According to r²SCAN, CuLaTe2 in R-3m has a formation energy of -0.95 eV per atom.
At the r²SCAN level, LiAgAu2Cl8 in P-1 (remark: doubtful: it includes the strain energy of another functional's geometry) shows a formation energy of -0.75 eV per atom.
According to r²SCAN, Sr2PdAu3Ge4 in Ibam (ordered Ibam structure with 25% unlike-atom pairs) has a formation energy of -0.58 eV per atom.
At the PBE+U level, NaCoGeO4 in P6_222 shows a formation energy of -1.76 eV per atom.
According to GGA-PBE, Pt2PdNiSi4 in Pm has a formation energy of -0.60 eV per atom.
At the MACE-MPA-0 (machine-learned potential) level, CsKH4SO5 in Cm shows a formation energy of -1.51 eV per atom.
According to GGA-PBEsol, ordered Sn0.25Ge0.125Si0.625 in Cm has a formation energy of 0.12 eV per atom.
At the vdW-DF-cx level, SiC in P-6m2 shows a formation energy of 0.36 eV per atom. Measurements on SiC (β, cubic, F-43m) find a formation enthalpy of -65.3 kJ/mol (298 K).
According to vdW-DF2, K2LuCuI6 in Fm-3m (remark: doubtful: it includes the strain energy of another functional's geometry) has a formation energy of -1.55 eV per atom.
According to r²SCAN, Hg3Zn3OTe5 in P3m1 has a formation energy of -0.26 eV per atom.
At the GGA-PBE level, Ti3CN2 in C2/c shows a formation energy of -1.53 eV per atom.
At the rVV10 level, ordered WSnS3Te0.5Se0.5 in P3m1 shows a formation energy of -0.34 eV per atom.
According to MS2, GePb2C2 in R3m (remark: doubtful: it includes the strain energy of another functional's geometry) has a formation energy of 0.89 eV per atom.
According to GGA-PBE, IrNi3Si4 in Pmc21 has a formation energy of -0.55 eV per atom.
At the r²SCAN+rVV10 level, SnBiSbS4 in R3m shows a formation energy of -0.21 eV per atom.
According to revPBE+D3(BJ), La2CuSi in P4/mmm (remark: doubtful: it includes the strain energy of another functional's geometry) has a formation energy of -0.29 eV per atom.
According to PBE+D3(BJ), 3R-MoSSe has a formation energy of -0.84 eV per atom.
According to GGA-PBE, K2PbSnI6 in P4/mmm has a formation energy of -0.98 eV per atom.
At the rSCAN level, ordered W0.25Mo0.75S2 in P-6m2 (remark: doubtful: it includes the strain energy of another functional's geometry) shows a formation energy of -0.99 eV per atom.
According to GGA-PBE, SrCaAl2O6 in P4/mmm has a formation energy of -2.59 eV per atom.
At the GGA-PBEsol level, ordered Cd0.2Mg0.8S0.2Se0.8 in Imm2 shows a formation energy of -1.13 eV per atom.
At the GGA-PBE level, In2GaNAs2 in Cm (remark: doubtful: it includes the strain energy of another functional's geometry) shows a formation energy of -0.09 eV per atom.
According to MACE-MPA-0 (machine-learned potential), Cu4ScGa3O8 in P-3m1 has a formation energy of -1.71 eV per atom.
At the LDA level, Ti3Hf3N8 in Imm2 (remark: doubtful: it includes the strain energy of another functional's geometry) shows a formation energy of -1.79 eV per atom.